Calculations on Li$_2$NbO$_4$Ta [No. 164] (superlattice with a 2 + 2 repeat) with r2SCAN yield an atomic volume of 9.5 A^3/atom.
Calculations on AuPd$_4$ [No. 71] with EAM (force field) yield a Debye temperature from elastic constants of 238.7 K.
With r2SCAN, we obtain for Cu$_2$Rb$_2$SSe [No. 38] (remark: doubtful) a hole eff. mass (directional harmonic avg.) of 0.640 m_e.
Calculations on scheelite-type calcium selenate with SG4 yield a hole eff. mass (directional harmonic avg.) of 6.402 m_e.
Calculations on InGaAl2N3P [R3m] (1 + 1 superlattice) with r2SCAN yield a DOS within ~0.4 eV of E$_F$ of 0.116 states/eV per atom.
With HSE06+D3, we obtain for a 2D sheet of Bi$_2$Po$_2$S (parallel bilayer, Po-on-Bi stacking) a calculated energy gap of 0.81 eV.
Calculations on AgAu$_4$Sr [No. 187] with PBEsol yield a formation enthalpy of -0.41 eV/atom.
Calculations on Cr$_2$Hf [No. 227] with optB88-vdW yield a calculated energy gap of 0.00 eV.
With PET-MAD-S 1.6 (machine-learned potential), we obtain for GaHf$_4$Sn [No. 57] (superlattice with a 2 + 2 repeat) a formation enthalpy of -0.39 eV/atom.
With PET-MAD-S 1.6+D3(BJ) (machine-learned potential), we obtain for Br$_4$Cl$_4$TiZr [No. 3] (superlattice with a 1 + 1 repeat) a bulk modulus B of 14 GPa.
Calculations on AgPtRh [No. 13] (superlattice with a 2 + 2 repeat) with PBEsol yield an atomic volume of 15.0 A^3/atom.
Calculations on Ag$_2$CdPdY$_4$ [No. 123] (superlattice with a 1 + 1 repeat) with r2SCAN yield an atomic volume of 23.7 A^3/atom.